Relaxed structures from a DFT study of PH2 adsorbed on Al-terminated NiAl(100)

They can include metastable forms and reference structures, such as a clean host or a free molecule. Learned potentials proposed many of the starting structures, and made any amorphous part.

A slab (Al48H2Ni36P), relaxed in rev-vdW-DF2 with the first 48 atoms held:
87
Lattice="10.3862 0 0 -3.9947 9.5872 0 0 0 25" pbc="T T F"
Al 1.997 0.4 6
Al 5.992 1.198 6
Al -0.399 1.997 6
Al 3.595 2.796 6
Al 7.59 3.595 6
Al 1.198 4.394 6
Al 5.193 5.193 6
Al -1.198 5.992 6
Al 2.796 6.791 6
Al 6.791 7.59 6
Al 0.399 8.389 6
Al 4.394 9.188 6
Ni 0 0 7.44
Ni 3.995 0.799 7.44
Ni 7.989 1.598 7.44
Ni 1.598 2.397 7.44
Ni 5.593 3.196 7.44
Ni -0.799 3.995 7.44
Ni 3.196 4.794 7.44
Ni 7.19 5.593 7.44
Ni 0.799 6.392 7.44
Ni 4.794 7.19 7.44
Ni -1.598 7.989 7.44
Ni 2.397 8.788 7.44
Al 1.997 0.4 8.881
Al 5.992 1.198 8.881
Al -0.399 1.997 8.881
Al 3.595 2.796 8.881
Al 7.59 3.595 8.881
Al 1.198 4.394 8.881
Al 5.193 5.193 8.881
Al -1.198 5.992 8.881
Al 2.796 6.791 8.881
Al 6.791 7.59 8.881
Al 0.399 8.389 8.881
Al 4.394 9.188 8.881
Ni 0 0 10.321
Ni 3.995 0.799 10.321
Ni 7.989 1.598 10.321
Ni 1.598 2.397 10.321
Ni 5.593 3.196 10.321
Ni -0.799 3.995 10.321
Ni 3.196 4.794 10.321
Ni 7.19 5.593 10.321
Ni 0.799 6.392 10.321
Ni 4.794 7.19 10.321
Ni -1.598 7.989 10.321
Ni 2.397 8.788 10.321
Al 1.988 0.386 11.773
Al 5.989 1.225 11.769
Al -0.396 1.971 11.77
Al 3.604 2.81 11.773
Al 7.597 3.59 11.776
Al 1.224 4.401 11.77
Al 5.187 5.184 11.764
Al -1.191 5.987 11.776
Al 2.789 6.796 11.776
Al 6.797 7.599 11.764
Al 0.374 8.382 11.77
Al 4.387 9.193 11.776
Ni 3.973 0.813 13.219
Ni 1.619 2.383 13.219
Ni -0.738 3.954 13.184
Ni 7.153 5.617 13.212
Ni 4.831 7.166 13.212
Ni 2.336 8.829 13.184
Ni 7.989 1.598 13.297
Ni 5.618 3.222 13.299
Ni 3.21 4.827 13.299
Ni 0.799 6.392 13.298
Ni -1.612 7.956 13.299
Ni 6.366 9.56 13.3
Al 2 0.404 14.62
Al 5.968 1.207 14.623
Al -0.375 1.988 14.623
Al 3.592 2.792 14.62
Al 7.651 3.632 14.605
Al 1.216 4.375 14.623
Al -1.209 5.922 14.605
Al 2.808 6.861 14.605
Al 0.382 8.408 14.623
Al 4.333 9.151 14.605
Al 5.183 5.177 14.672
Al 6.801 7.604 14.672
P 5.992 6.39 16.599
H 6.91 5.776 17.5
H 5.074 7.001 17.502

A slab (Al48H2Ni36P), relaxed in rev-vdW-DF2 with the first 48 atoms held:
87
Lattice="10.3862 0 0 -3.9947 9.5872 0 0 0 25" pbc="T T F"
Al 1.997 0.4 6
Al 5.992 1.198 6
Al -0.399 1.997 6
Al 3.595 2.796 6
Al 7.59 3.595 6
Al 1.198 4.394 6
Al 5.193 5.193 6
Al -1.198 5.992 6
Al 2.796 6.791 6
Al 6.791 7.59 6
Al 0.399 8.389 6
Al 4.394 9.188 6
Ni 0 0 7.44
Ni 3.995 0.799 7.44
Ni 7.989 1.598 7.44
Ni 1.598 2.397 7.44
Ni 5.593 3.196 7.44
Ni -0.799 3.995 7.44
Ni 3.196 4.794 7.44
Ni 7.19 5.593 7.44
Ni 0.799 6.392 7.44
Ni 4.794 7.19 7.44
Ni -1.598 7.989 7.44
Ni 2.397 8.788 7.44
Al 1.997 0.4 8.881
Al 5.992 1.198 8.881
Al -0.399 1.997 8.881
Al 3.595 2.796 8.881
Al 7.59 3.595 8.881
Al 1.198 4.394 8.881
Al 5.193 5.193 8.881
Al -1.198 5.992 8.881
Al 2.796 6.791 8.881
Al 6.791 7.59 8.881
Al 0.399 8.389 8.881
Al 4.394 9.188 8.881
Ni 0 0 10.321
Ni 3.995 0.799 10.321
Ni 7.989 1.598 10.321
Ni 1.598 2.397 10.321
Ni 5.593 3.196 10.321
Ni -0.799 3.995 10.321
Ni 3.196 4.794 10.321
Ni 7.19 5.593 10.321
Ni 0.799 6.392 10.321
Ni 4.794 7.19 10.321
Ni -1.598 7.989 10.321
Ni 2.397 8.788 10.321
Al 1.972 0.392 11.77
Al 5.985 1.204 11.776
Al -0.409 1.984 11.772
Al 3.592 2.822 11.769
Al 7.593 3.569 11.77
Al 1.207 4.408 11.772
Al 5.2 5.188 11.777
Al -1.173 6 11.77
Al 2.79 6.782 11.764
Al 6.798 7.585 11.777
Al 0.392 8.393 11.776
Al 4.4 9.197 11.764
Ni 3.936 0.839 13.183
Ni 1.576 2.412 13.217
Ni -0.778 3.981 13.218
Ni 7.251 5.552 13.186
Ni 4.755 7.216 13.211
Ni 2.433 8.763 13.212
Ni 7.965 1.571 13.299
Ni 5.593 3.195 13.299
Ni 3.22 4.819 13.299
Ni 0.815 6.425 13.3
Ni -1.598 7.99 13.299
Ni 6.376 9.555 13.3
Al 1.98 0.42 14.623
Al 5.932 1.161 14.606
Al -0.396 2.003 14.62
Al 3.571 2.804 14.622
Al 7.615 3.586 14.623
Al 1.195 4.389 14.62
Al 5.253 5.231 14.606
Al -1.181 5.973 14.623
Al 6.779 7.52 14.605
Al 0.41 8.459 14.606
Al 2.787 6.774 14.672
Al 4.405 9.203 14.672
P 3.593 7.99 16.6
H 4.508 7.379 17.506
H 2.674 8.602 17.5
